Simulation summary

We ran DFT (r2SCAN) on tetragonal Mo5Si3 in I4/mcm and found that its mean Mo Bader volume is 14.5 Å^3 and its mean Si Bader volume is 13.8 Å^3. We ran DFT (r2SCAN) on Fe₃Zr₂Sc in P4/mmm and found that its mean Sc Bader volume is 11.3 Å^3, its mean Zr Bader volume is 14.7 Å^3 and its mean Fe Bader volume is 19.2 Å^3. We ran DFT (r2SCAN) on SnPd₂Sr₂ in Fdd2 and found that its mean Sr Bader volume is 20.5 Å^3, its mean Pd Bader volume is 28.2 Å^3 and its mean Sn Bader volume is 32.3 Å^3. When FeRhS4 in P21/c is calculated with DFT (r2SCAN), the mean Fe Bader volume is 9.4 Å^3, the mean Rh Bader volume is 13.8 Å^3 and the mean S Bader volume is 15.7 Å^3. We ran DFT (r2SCAN) on Ru₂NdGe₂ in I4/mmm and found that its mean Nd Bader volume is 19.4 Å^3, its mean Ru Bader volume is 18.9 Å^3 and its mean Ge Bader volume is 17.1 Å^3. When GaInCu₂Pd₂Hf₂ in P4̄m2 is calculated with DFT (r2SCAN), the mean Hf Bader volume is 13.6 Å^3, the mean Pd Bader volume is 19.6 Å^3, the mean Cu Bader volume is 14.8 Å^3, the mean In Bader volume is 17.9 Å^3 and the mean Ga Bader volume is 14.9 Å^3. When Zr₂FeCaN₄ in Cmcm is calculated with DFT (r2SCAN), the mean Ca Bader volume is 12.2 Å^3, the mean Fe Bader volume is 9.3 Å^3, the mean Zr Bader volume is 11.1 Å^3 and the mean N Bader volume is 14.2 Å^3. When Mn₂LaP₂ in I4/mmm is calculated with DFT (r2SCAN), the mean La Bader volume is 22.6 Å^3, the mean Mn Bader volume is 12.1 Å^3 and the mean P Bader volume is 22.9 Å^3. When Au₇Cu₅Ba in Imm2 is calculated with DFT (r2SCAN), the mean Ba Bader volume is 21.6 Å^3, the mean Cu Bader volume is 12.2 Å^3 and the mean Au Bader volume is 19.8 Å^3. We ran r²SCAN+rVV10 on CrBiSe₂ in P2₁/m and found that its mean Bi Bader volume is 33.1 Å^3, its mean Cr Bader volume is 10.3 Å^3 and its mean Se Bader volume is 26.8 Å^3. When In₄Ni₂Y in Pnma is calculated with DFT (r2SCAN), the mean Y Bader volume is 16.4 Å^3, the mean Ni Bader volume is 16.9 Å^3 and the mean In Bader volume is 21.7 Å^3. When Au₅Pd₆Sc in Immm is calculated with DFT (r2SCAN), the mean Sc Bader volume is 9.8 Å^3, the mean Pd Bader volume is 15.9 Å^3 and the mean Au Bader volume is 17.9 Å^3. When RuTlTeO₆ in P312 is calculated with DFT (r2SCAN), the mean Tl Bader volume is 31.0 Å^3, the mean Ru Bader volume is 10.2 Å^3, the mean Te Bader volume is 9.0 Å^3 and the mean O Bader volume is 15.2 Å^3. When Zn₁₁MgCa in C2/m is calculated with DFT (r2SCAN), the mean Ca Bader volume is 14.0 Å^3, the mean Mg Bader volume is 5.8 Å^3 and the mean Zn Bader volume is 17.0 Å^3. When PbSrBa₂S₄ in Imma is calculated with r²SCAN+rVV10, the mean Ba Bader volume is 26.9 Å^3, the mean Sr Bader volume is 19.3 Å^3, the mean Pb Bader volume is 26.0 Å^3 and the mean S Bader volume is 34.4 Å^3. When La2Pd3Ga4Sn in P-4m2 is calculated with DFT (r2SCAN), the mean La Bader volume is 22.4 Å^3, the mean Pd Bader volume is 22.4 Å^3, the mean Ga Bader volume is 17.1 Å^3 and the mean Sn Bader volume is 23.9 Å^3.